Calculated properties

crystal & system & theory & remark & result \\
\hline
Ga-Zn-O in the amorphous phase (Ga:Zn at. ratio 2:1) & Ga atom (bonded to 4 O at 1.81 to 1.87 Å) (the 2nd highest in coupling of 3 such), defect-free, quenched sample 3 & r²SCAN & such values missed their lab check; a learned potential made the glass & quadrupole coupling C_Q of ⁷¹Ga 14.3 MHz; field-gradient asymmetry η 0.19 \\
In-Ga-O in the amorphous phase (In:Ga at. ratio 1:5) & Ga atom (bonded to 4 O at 1.82 to 1.88 Å) (the lower in coupling of 2 such), defect-free, quenched sample 5 & r²SCAN & such values missed their lab check; a learned potential made the glass & quadrupole coupling C_Q of ⁷¹Ga 14.6 MHz; field-gradient asymmetry η 0.13 \\
Ga-Zn-O in the amorphous phase (Ga:Zn at. ratio 5:1) & Ga atom (bonded to 5 O at 1.89 to 2.18 Å), defect-free, quenched sample 5 & HSE06 on r2SCAN geometries & such values missed their lab check; a learned potential made the glass & quadrupole coupling C_Q of ⁷¹Ga 13.0 MHz \\
amorphous In-Ga-Zn oxide (In:Ga:Zn = 1:4:1) & Ga atom (with a share of the trapped electrons; neighbours O at 1.90, 1.93 and 1.96 Å; nearest metal Ga at 2.42 Å; 1.24 Å from the defect) at an O vacancy (charge 0; the missing O was bonded to 3 Ga; nearest metals Ga at 1.2 Å, Ga at 1.7 Å, Ga at 3.0 Å, Zn at 3.1 Å and Ga at 3.5 Å) & r²SCAN & such values missed their lab check; a learned potential made the glass; the sign means little, as η is near 1 & quadrupole coupling C_Q of ⁷¹Ga 14.4 MHz; field-gradient asymmetry η 0.96 \\
In-Ga-O in the amorphous phase (In:Ga at. ratio 1:2) & Ga atom (bonded to 5 O; 3.36 Å from the defect) (the higher in coupling of 2 such) at an O vacancy holding one H (charge -1; as H on metal; the missing O was bonded to 2 In and 2 Ga; nearest metals In at 1.8 Å, Ga at 2.0 Å, In at 2.1 Å, Ga at 2.5 Å and Ga at 3.7 Å) & r²SCAN & such values missed their lab check; a learned potential made the glass; metals trap two of the electrons, and in HSE06 such forms are almost never as stable as charge +1 & quadrupole coupling C_Q of ⁷¹Ga -10.0 MHz; field-gradient asymmetry η 0.82 \\